First-principles data

We ran DFT (PBEsol) on Ru3Pd4 [C2/m] and found that its volume is 14.0 Å³/atom.
We ran BLYP on monoclinic V₂FeS₄ [C2/m] (remark: doubtful) and found that its volume is 16.7 Å³/atom.
We ran MACE-MPA-0 (machine-learned potential) on hexagonal Li₂IrSi₃ [P6₃/mmc] and found that its volume is 14.4 Å³/atom.
When monoclinic GaAl₂Te₃ [C2/m] is calculated with rVV10, the volume is 31.9 Å³/atom.
When hexagonal IrCo [P-6m2] is calculated with SevenNet-0 (machine-learned potential), the volume is 12.7 Å³/atom.
When monoclinic Cu₂ZnGa₂Se₅ [Cm] is calculated with DFT-LDA, the volume is 21.1 Å³/atom.
We ran SevenNet-l3i5 (machine-learned potential) on tetragonal La₆ZnIn [I4/mmm] (remark: doubtful: it relaxed to a cell whose proportions differ from the given one's by over 8%) and found that its volume is 33.6 Å³/atom.
When Zr2NbCN2 [P-3m1] is calculated with r2SCAN meta-GGA, the volume is 11.9 Å³/atom.
We ran DFT (PBEsol) on CaScCuSe3 [P21/m] and found that its volume is 21.2 Å³/atom.
We ran r2SCAN meta-GGA on hexagonal BaSrRu₂O₆ [P6₃/mmc] and found that its volume is 13.1 Å³/atom.
We ran r²SCAN+D4 on orthorhombic UB₂C and found that its volume is 10.6 Å³/atom.
When orthorhombic Cd₃HgSeS₃ [Amm2] is calculated with MS2, the volume is 26.4 Å³/atom.
When orthorhombic In₃Al₂PAs₄ [Imm2] is calculated with HSE06 hybrid DFT, the volume is 25.5 Å³/atom.
We ran DFT-LDA on tetragonal In₄AlP₅ [I-4m2] and found that its volume is 24.0 Å³/atom.
We ran PET-MAD-S 1.6 (machine-learned potential) on monoclinic Bi₃Sb₂Te₂ [C2/m] and found that its volume is 35.7 Å³/atom.
When cubic Li₈SO₃ [Pm-3m] is calculated with DFT (PBEsol), the volume is 9.7 Å³/atom.
When monoclinic Ca₂Ag₃Au₅P₄ [Pm] is calculated with r2SCAN meta-GGA, the volume is 19.0 Å³/atom.
We ran r2SCAN meta-GGA on monoclinic AlSiP [Cm] and found that its volume is 20.5 Å³/atom.
When cubic TiWMoAl [F-43m] is calculated with r2SCAN meta-GGA, the volume is 15.5 Å³/atom.
When YSeO3F [P21/c] is calculated with r2SCAN meta-GGA, the volume is 13.5 Å³/atom.
We ran PET-OMat-S (machine-learned potential) on orthorhombic InAl₃SbAs₃ [Pmm2] and found that its volume is 26.6 Å³/atom.
When orthorhombic IrRu₃O₈ [Immm] is calculated with r2SCAN meta-GGA, the volume is 10.4 Å³/atom.
When Ce2Pd4PtGa3 [P-4m2] is calculated with DFT (PBEsol), the volume is 18.2 Å³/atom.
When cubic Ni₃Si [Pm-3m] is calculated with r2SCAN meta-GGA, the volume is 10.4 Å³/atom.